Computed values

compound	symmetry	functional	result
Hf4VIr3	I4/mmm	r²SCAN	spectral reflectance R(λ) at 450 nm 54 %; spectral reflectance R(λ) at 550 nm 54 %; spectral reflectance R(λ) at 633 nm 52 %; spectral reflectance R(λ) at 650 nm 52 %
KIn2PuCl6	R3	HSE06	computed min. direct gap 3.48 eV